{"formula": "NaSi3BO8", "sg": "P-1", "xc": "r2SCAN", "electron density of states mass [m_e]": 0.51, "effective density of conduction states at 300 K [per cm³]": 9.2e+18, "distance to the next conduction band [eV]": 2.35, "hole mass [m_e]": 19, "hole density of states mass [m_e]": 12, "effective density of valence states at 300 K [per cm³]": 1e+21}
{"formula": "Cu3Ti3NbO12", "sg": "R-3", "xc": "r2SCAN", "largest spin moment within a sphere [μB]": 0.63}
{"formula": "TmAgSi", "sg": "P-62m", "xc": "r2SCAN", "elastic constant (C11) [GPa]": 174, "elastic constant (C12) [GPa]": 53.4, "elastic constant (C13) [GPa]": 68.5, "elastic constant (C33) [GPa]": 178, "elastic constant (C44) [GPa]": 75.0}
{"formula": "CeRhIn", "sg": "P-62m", "xc": "r2SCAN", "field gradient Vzz (In) [×10²¹ V/m²]": 3.12, "field gradient's asymmetry (In)": 0.03, "quadrupole coupling size (In) [MHz]": 58.3, "highest NQR line (In) [MHz]": 9.72}